First-principles data

With HSE06+D3, we obtain for C2F6Zn (space group No. 14) (at 2 GPa) a V/N of 12 A^3/atom.

With vdW-DF-C09, we obtain for Sc2KRbAs2O (space group No. 107) (remark: doubtful: it includes the strain energy of another functional's geometry) a formation energy per atom of -1.7 eV/atom.